According to r²SCAN with HSE06 band edges, the Moᵢ defect in wurtzite BeO (P6₃mc, No. 186) (remark: a lower state may be missing; less sure for a partly filled d or f shell; an unsure finite-size correction; the host's gap may be too narrow) has a (3+/2+) level relative to the valence band maximum of 3.89 eV, a (3+/2+) level's depth below the conduction band minimum of 5.68 eV, a (2+/+) level relative to the valence band maximum of 4.72 eV, a (2+/+) level's depth below the conduction band minimum of 4.85 eV, a (2-/4-) level relative to the valence band maximum of 8.31 eV and a (2-/4-) level's depth below the conduction band minimum of 1.25 eV.
According to DD-r²SCAN, interstitial O in InGaZnO4 (P2/m) (with its cations ordered, in its lowest form at each charge) (remark: not checked against measurements) has a (+/0) level relative to the valence band maximum of 1.24 eV, a d(ET − EV)/dp, +1/0 level of -21 meV/GPa and a ∂(E_CBM − ε(+1/0))/∂P of 44 meV/GPa.
According to DD-RSH-CAM, the Ge_{Hf} defect in ordered Hf₀.₅Zr₀.₅O₂ (P2₁, No. 4) (ordered phase of the alloy) has a (0/2-) level relative to the valence band maximum of 4.62 eV and a (0/2-) level's depth below the conduction band minimum of 2.12 eV.
At the HSE level, the (Ge_{Al} + Nᵢ) complex in w-AlN (ground-state configuration in each charge state) (remark: not checked against measurements) shows a (+/0) level relative to the valence band maximum of 1.91 eV, a d(ET − EV)/dp, +1/0 level of -8 meV/GPa and a ∂(E_CBM − ε(+1/0))/∂P of 52 meV/GPa.
At the r²SCAN+rVV10+SOC level, Ir on W's site in free-standing monolayer 2H-WS2 (remark: such values missed their lab check) shows a (2+/+) level relative to the valence band maximum of -0.63 eV, a (2+/+) level's depth below the conduction band minimum of 2.34 eV, a vacuum-referenced (+2/+1) charge transition level of -6.35 eV, a (+/0) level relative to the valence band maximum of 0.31 eV, a (+/0) level's depth below the conduction band minimum of 1.40 eV and a vacuum-referenced (+1/0) charge transition level of -5.42 eV.
According to r²SCAN with HSE06 band edges + a hydrogenic model with r²SCAN's band mass, the Bᵢ defect in wurtzite InN (remark: an unsure finite-size correction; a lower state may be missing; this method missed its lab check) has a (3+/2+) level relative to the valence band maximum of 0.63 eV, a (3+/2+) level's depth below the conduction band minimum of 0.05 eV, a (2+/+) level relative to the valence band maximum of 0.66 eV and a (+/0) level relative to the valence band maximum of 0.67 eV.
According to DD-RSH-CAM + a hydrogenic model with r²SCAN's band mass, the Ge_{Zn} defect in ordered inverse spinel Zn₂SnO₄ (P4₁22, No. 91) (substitutional site 4a, coordination number 6 with O ligands, mean bond length at the site 2.13 Å) (remark: a lower state may be missing; the host's gap may be too wide) has a (2+/+) level relative to the valence band maximum of 4.67 eV, a (2+/+) level's depth below the conduction band minimum of 0.11 eV, a (+/0) level relative to the valence band maximum of 4.75 eV and a (+/0) level's depth below the conduction band minimum of 0.03 eV.
According to HSE, F on O's site in HfO2 (Pca21) (on the 4a site with 3 Hf + 1 O neighbours at a mean 2.21 Å) (remark: the host's gap may be too narrow; this method missed its lab check) has a (+/-) level relative to the valence band maximum of 5.54 eV and a (+/-) level's depth below the conduction band minimum of 0.54 eV.
According to HSE, the Pd_{Zr} defect in ZrO₂ (Pca2₁, No. 29) (remark: less sure for a partly filled d or f shell; the host's gap may be too narrow) has a (0/-) level relative to the valence band maximum of 2.01 eV, a (0/-) level's depth below the conduction band minimum of 3.52 eV, a (-/2-) level relative to the valence band maximum of 2.68 eV, a (-/2-) level's depth below the conduction band minimum of 2.85 eV, a (2-/3-) level relative to the valence band maximum of 3.68 eV and a (2-/3-) level's depth below the conduction band minimum of 1.85 eV.
At the HSE level, N_O in amorphous In-Ga-Zn-O (In:Ga:Zn = 2:1:2) (on O site, pre-defect bond distances 1.96 Å to Zn and 2.10/2.18/2.33 Å to In) (remark: a learned potential made the glass; not checked against measurements, and a related check on crystals missed; one site in one model; may include the glass's own relaxation; includes a lasting rearrangement of the glass) shows a (+/-) level relative to the valence band maximum of 2.10 eV.
At the G0W0 from r²SCAN + r²SCAN relaxation energies level, P on O's site in Dy2O3 (Ia-3) (remark: an unsure finite-size correction; the host's gap may be too narrow; not converged with the cell's size; not checked against measurements; 4f levels left out) shows a (5+/+) level relative to the valence band maximum of 2.53 eV.
According to rev-vdW-DF2, Sb on Ga's site in free-standing monolayer GaSe (remark: such values missed their lab check) has a (0/-) level relative to the valence band maximum of 1.93 eV, a (0/-) level's depth below the conduction band minimum of -0.06 eV, a vacuum-referenced (0/-1) charge transition level of -4.09 eV, a (-/2-) level relative to the valence band maximum of 2.59 eV, a (-/2-) level's depth below the conduction band minimum of -0.72 eV and a vacuum-referenced (-1/-2) charge transition level of -3.43 eV.
At the rev-vdW-DF2 level, As on In's site in free-standing monolayer InSe (remark: its spin or shape changed in this method; such values missed their lab check) shows a (+/0) level relative to the valence band maximum of 0.33 eV, a (+/0) level's depth below the conduction band minimum of 1.14 eV, a vacuum-referenced (+1/0) charge transition level of -5.83 eV, a (0/-) level relative to the valence band maximum of 2.02 eV, a (0/-) level's depth below the conduction band minimum of -0.55 eV and a vacuum-referenced (0/-1) charge transition level of -4.14 eV.
According to HSE, H on N's site in ScAl7N8 (Cm) (an ordered alloy, on the 4b site with 3 Al + 1 Sc neighbours at a mean 1.91 Å) (remark: a charge may not be stable; the host's gap may be too narrow) has a (2+/+) level relative to the valence band maximum of 2.90 eV, a (2+/+) level's depth below the conduction band minimum of 2.48 eV, a (+/0) level relative to the valence band maximum of 3.06 eV and a (+/0) level's depth below the conduction band minimum of 2.32 eV.
According to rev-vdW-DF2, an adatom of Au on free-standing monolayer GaTe (remark: the same atoms are lower as another defect; such values missed their lab check) has a (+/0) level relative to the valence band maximum of 0.49 eV, a (+/0) level's depth below the conduction band minimum of 0.96 eV, a vacuum-referenced (+1/0) charge transition level of -5.01 eV, a (0/-) level relative to the valence band maximum of 1.34 eV, a (0/-) level's depth below the conduction band minimum of 0.11 eV and a vacuum-referenced (0/-1) charge transition level of -4.16 eV.
At the HSE level, the W_{Li} defect in ferroelectric LiTaO₃ (R3c, No. 161) (remark: spin-orbit coupling matters here, and is left out; less sure for a partly filled d or f shell; an unsure finite-size correction; the host's gap is unsure) shows a (5+/4+) level relative to the valence band maximum of 3.23 eV and a (5+/4+) level's depth below the conduction band minimum of 2.26 eV.
At the HSE level, Ga on Ge's site in free-standing monolayer GeS (puckered) (remark: such values missed their lab check) shows a (+/0) level relative to the valence band maximum of 0.80 eV, a (+/0) level's depth below the conduction band minimum of 1.66 eV, a vacuum-referenced (+1/0) charge transition level of -4.79 eV, a (0/-) level relative to the valence band maximum of 1.43 eV, a (0/-) level's depth below the conduction band minimum of 1.02 eV and a vacuum-referenced (0/-1) charge transition level of -4.16 eV.
According to DD-RSH-CAM, the Cᵢ defect in alpha-Al₂O₃ (R3̄c, No. 167) (remark: a lower state may be missing; the host's gap may be too wide; this method missed its lab check) has a (-/2-) level relative to the valence band maximum of 6.77 eV and a (-/2-) level's depth below the conduction band minimum of 3.21 eV.
At the DD-RSH-CAM level, interstitial Pd in alpha-Si3N4 (P31c) (remark: a lower state may be missing; less sure for a partly filled d or f shell; the carriers may be the host's own; a charge may not be stable; this method missed its lab check) shows a (2-/4-) level relative to the valence band maximum of 6.66 eV and a (2-/4-) level's depth below the conduction band minimum of 0.59 eV.
According to dielectric-dependent range-separated hybrid r²SCAN, the Cl-adatom defect on free-standing monolayer SnS in the puckered phase (remark: one charge is never the lowest in HSE06 (negative U); such values missed their lab check) has a (+/0) level relative to the valence band maximum of 1.34 eV, a (+/0) level's depth below the conduction band minimum of 1.75 eV, a vacuum-referenced (+1/0) charge transition level of -4.34 eV, a (0/-) level relative to the valence band maximum of 1.25 eV, a (0/-) level's depth below the conduction band minimum of 1.83 eV and a vacuum-referenced (0/-1) charge transition level of -4.42 eV.
According to r²SCAN, interstitial oxygen in amorphous indium gallium zinc oxide (In:Ga:Zn = 1:3:6) (at a site where it rests at charge 0 as a peroxide ion, with O bonded to Ga at 1.92 Å, Zn at 2.13 Å, Zn at 2.19 Å, and O bonded to Zn at 2.08 Å, Ga at 2.08 Å) (remark: a learned potential made the glass; not checked against measurements, and a related check on crystals missed; one site in one model; includes a lasting rearrangement of the glass) has a (0/2-) level relative to the valence band maximum of 0.28 eV.
At the r²SCAN+rVV10 with HSE06 band edges level, the P_{Se} defect in cristobalite-like GeSe₂ (I4̄2d, No. 122) (remark: this method missed its lab check) shows a (+/0) level relative to the valence band maximum of 0.35 eV, a (+/0) level's depth below the conduction band minimum of 2.03 eV, a (0/-) level relative to the valence band maximum of 1.11 eV and a (0/-) level's depth below the conduction band minimum of 1.26 eV.
At the PBEsol on r²SCAN geometries level, an extra Cu atom in amorphous SiO2 (mean over cells' lowest sites) (remark: not checked against measurements; a learned potential made the glass) shows a (+/-) level relative to the valence band maximum of 3.86 eV.
At the HSE level, interstitial Ti in monoclinic As2Se3 (P21/c) (remark: a lower state may be missing; less sure for a partly filled d or f shell; this method missed its lab check) shows a (3+/2+) level relative to the valence band maximum of 0.39 eV, a (3+/2+) level's depth below the conduction band minimum of 1.67 eV, a (2+/0) level relative to the valence band maximum of 1.02 eV, a (2+/0) level's depth below the conduction band minimum of 1.04 eV, a (0/2-) level relative to the valence band maximum of 1.64 eV and a (0/2-) level's depth below the conduction band minimum of 0.41 eV.
At the rev-vdW-DF2 level, Se-site N₂ substitutional in a freestanding trigonal-prismatic (2H) WSe₂ monolayer (remark: the same atoms are lower as another defect; such values missed their lab check) shows a (+/0) level relative to the valence band maximum of 0.13 eV, a (+/0) level's depth below the conduction band minimum of 1.47 eV, a vacuum-referenced (+1/0) charge transition level of -5.19 eV, a (0/-) level relative to the valence band maximum of 1.57 eV, a (0/-) level's depth below the conduction band minimum of 0.03 eV and a vacuum-referenced (0/-1) charge transition level of -3.75 eV.
At the DD-r²SCAN level, substitutional vanadium in c-Si (ground-state configuration in each charge state) (remark: the spin is unsure) shows a (0/-) level relative to the valence band maximum of 0.22 eV, a d(ET − EV)/dp, 0/-1 level of 4 meV/GPa and a ∂(E_CBM − ε(0/-1))/∂P of -21 meV/GPa.
According to HISS, the Os_{C} defect in diamond (C) (spin magnetic moments of 1 and 0 μB in charge states +1 and 0, respectively) (remark: this method missed its lab check) has a (+/0) level relative to the valence band maximum of 0.77 eV and a (+/0) level's depth below the conduction band minimum of 5.25 eV.
At the DD-r²SCAN level, Ge on Hf's site in HfSiO4 (I41/amd) (in its lowest form at each charge) (remark: not checked against measurements) shows a (+/0) level relative to the valence band maximum of 1.26 eV, a d(ET − EV)/dp, +1/0 level of -9 meV/GPa and a ∂(E_CBM − ε(+1/0))/∂P of 33 meV/GPa.
At the DD-RSH-CAM level, the Pt_{Zn} defect in wurtzite ZnO (remark: spin-orbit coupling matters here, and is left out; less sure for a partly filled d or f shell; the host's gap may be too wide) shows a (3+/2+) level relative to the valence band maximum of 0.43 eV, a (3+/2+) level's depth below the conduction band minimum of 3.51 eV, a (2+/+) level relative to the valence band maximum of 1.63 eV, a (2+/+) level's depth below the conduction band minimum of 2.31 eV, a (+/0) level relative to the valence band maximum of 2.80 eV and a (+/0) level's depth below the conduction band minimum of 1.14 eV.
At the HISS level, a vacancy of Si in Si2N2O (Cmc21) (net spin 1 μB at charge -3 and 0 μB at charge -4) (remark: an unsure charge correction; this method missed its lab check) shows a (3-/4-) level relative to the valence band maximum of 5.03 eV and a (3-/4-) level's depth below the conduction band minimum of 2.40 eV.
According to rev-vdW-DF2, the in-plane V_O–V_O complex in freestanding single-layer SnO (remark: such values missed their lab check) has a (+/0) level relative to the valence band maximum of 1.06 eV, a (+/0) level's depth below the conduction band minimum of 1.99 eV, a vacuum-referenced (+1/0) charge transition level of -4.52 eV, a (0/-) level relative to the valence band maximum of 2.47 eV, a (0/-) level's depth below the conduction band minimum of 0.58 eV and a vacuum-referenced (0/-1) charge transition level of -3.11 eV.
According to r²SCAN, the (N_{C} + V_{C}) complex in 4H-SiC (P6₃mc, No. 186) (ground-state configuration in each charge state) (remark: not checked against measurements) has a (0/-) level relative to the valence band maximum of 1.78 eV, a d(ET − EV)/dp, 0/-1 level of 7 meV/GPa and a ∂(E_CBM − ε(0/-1))/∂P of -5 meV/GPa.